First-principles data

Os in P63/mmc, free-standing 0.65 nm thick (0001) film, 3 atomic layers, with 7.7 O atoms/nm² adsorbed in an ordered layer on the top face
functional: r2SCAN meta-GGA
remark: not checked against measurements
E_ads per O atom (vs. ½ O2, negative = exothermic, ZPE excluded): -2.46 eV